Calculated properties

DD-PBE0 on HSE06 geometries predicts that Ta at an interstitial site (Ta$_{i}$) in gallium monoarsenide (GaAs) (charge +2, spin 3/2, about Td symmetry, nucleus: As with 4 Ga at 2.45 to 2.46 Å, 6.34 Å from the atom with the most spin, mean of 24 alike) (remark: the isotropic part lacks core polarization) has an isotropic hyperfine coupling to arsenic-75 of 2.19 MHz and an axial component T of the As-75 hyperfine tensor (A∥ = a$_{iso}$ + 2T) of 0.41 MHz.